| formula | space group | method | result |
|---|---|---|---|
| Zr$_{2}$B | R$\bar{3}$m | r2SCAN meta-GGA | plasma energy 3.7 eV; root mean square Fermi speed 0.41 ×10⁶ m/s; coupling weighted logarithmic mean phonon energy 15 meV; coupling weighted root mean square phonon energy 21 meV; lambda times mean square phonon energy 240 meV²; phonon energy below which half of lambda lies 13 meV |
| Sc$_{2}$GeSe | R$\bar{3}$m | r2SCAN meta-GGA | plasma energy 2.5 eV; root mean square Fermi speed 0.57 ×10⁶ m/s; coupling weighted logarithmic mean phonon energy 22 meV; coupling weighted root mean square phonon energy 25 meV; lambda times mean square phonon energy 79 meV²; phonon energy below which half of lambda lies 28 meV |
| YAlGe | Cmcm | r2SCAN meta-GGA | plasma energy 4.2 eV; root mean square Fermi speed 0.70 ×10⁶ m/s; coupling weighted logarithmic mean phonon energy 20 meV; coupling weighted root mean square phonon energy 22 meV; lambda times mean square phonon energy 140 meV²; phonon energy below which half of lambda lies 20 meV |
| Y$_{2}$ScRuGa$_{3}$Ge$_{2}$ | Amm2 | r2SCAN meta-GGA | plasma energy (a) 2.4 eV; plasma energy (b) 1.6 eV; plasma energy (c) 1.8 eV |